Computed values

[r2SCAN meta-GGA] AgGeYb [P-62m]: electrons per atom (filled shells, Ge 4s) = 1.3, band centre from the Fermi level (filled shells, Ge 4s) = -8.39 eV, electrons per atom (filled shells, Ge 4p) = 3.1, band centre from the Fermi level (filled shells, Ge 4p) = -2.16 eV
[r2SCAN meta-GGA] Ir3La2Sn5 [Cmc21]: electrons per atom (filled shells, La 5d) = 2.3, band centre from the Fermi level (filled shells, La 5d) = -2.72 eV, electrons per atom (filled shells, La 4f) = 0.2, band centre from the Fermi level (filled shells, La 4f) = -1.74 eV, electrons per atom (filled shells, Ir 5d) = 8.1, band centre from the Fermi level (filled shells, Ir 5d) = -2.49 eV
[r2SCAN meta-GGA] FeGa2Sc8 [C2/m]: electrons per atom (filled shells, Sc 3d) = 1.9, band centre from the Fermi level (filled shells, Sc 3d) = -1.37 eV, electrons per atom (filled shells, Fe 3d) = 7.0, band centre from the Fermi level (filled shells, Fe 3d) = -1.65 eV, electrons per atom (filled shells, Ga 4s) = 1.3, band centre from the Fermi level (filled shells, Ga 4s) = -6.60 eV
[r2SCAN meta-GGA] Ge2LaZn2 [I4/mmm]: electrons per atom (filled shells, La 5d) = 2.3, band centre from the Fermi level (filled shells, La 5d) = -2.95 eV, electrons per atom (filled shells, La 4f) = 0.2, band centre from the Fermi level (filled shells, La 4f) = -1.51 eV, electrons per atom (filled shells, Zn 3d) = 9.9, band centre from the Fermi level (filled shells, Zn 3d) = -7.83 eV
[r²SCAN+rVV10] Bi2Li4Ra [R-3m]: electrons per atom (filled shells, Bi 6s) = 1.8, band centre from the valence band top (filled shells, Bi 6s) = -9.97 eV, electrons per atom (filled shells, Bi 6p) = 4.9, band centre from the valence band top (filled shells, Bi 6p) = -1.48 eV
[r2SCAN meta-GGA] NaVP2S6 [Fdd2]: electrons per atom (filled shells, V 3d) = 3.6, band centre from the valence band top (filled shells, V 3d) = -1.68 eV, electrons per atom (filled shells, P 3p) = 2.9, electrons per atom (filled shells, S 3p) = 4.6, band centre from the valence band top (filled shells, S 3p) = -2.92 eV
[r²SCAN+rVV10] AgAlCl6Fr2 [Fm-3m]: electrons per atom (filled shells, Ag 4d) = 9.9, band centre from the valence band top (filled shells, Ag 4d) = -1.46 eV, electrons per atom (filled shells, Al 3p) = 1.5, electrons per atom (filled shells, Cl 3p) = 5.6, band centre from the valence band top (filled shells, Cl 3p) = -1.78 eV
[r²SCAN+rVV10] C19H15N3OS [P21]: electrons per atom (filled shells, N 2p) = 3.6, band centre from the valence band top (filled shells, N 2p) = -3.98 eV, electrons per atom (filled shells, S 3p) = 3.9, band centre from the valence band top (filled shells, S 3p) = -2.88 eV